DFT results

Calculations on Ag4SnSb (C2/m) with PBEsol yield a mean distance from the Ag site to its 8 nearest neighbours of 2.930 Å.
With r2SCAN, we obtain for K₃AgZn₂Se₄ (Cm) a mean distance from the Ag site to its 8 nearest neighbours of 3.284 Å.
Calculations on AgCu₃Al₄ (Cmmm) with r2SCAN (remark: doubtful: the result may have an error that comes from the set-up or the analysis) yield a mean distance from the Ag site to its 8 nearest neighbours of 2.799 Å.